First-principles data

r2SCAN+U run on ZnVP2O7 in P21/c finished: band-gap shift per unit pressure = -4.4 meV/GPa, calculated volumetric deformation potential of the energy gap = 0.56 eV, calculated volume deformation potential of the minimum direct band gap = 0.56 eV, volume scaling exponent of the magnetic moment = 0.06, bulk modulus −V(∂P/∂V) = 129 GPa
r2SCAN meta-GGA run on CaPd2As2 in P4/mmm finished: unscreened free-carrier plasma energy ħω_p = 4.77 eV, smallest principal Drude plasma energy ħω_p = 4.64 eV, lowest plasmon excitation energy = 14.00 eV, Q_LSP (−ε′/ε″) at 633 nm = 0.09, fraction of incident sunlight absorbed by an opaque specimen = 45 %, daylight transmittance of a 10 nm film = 39 %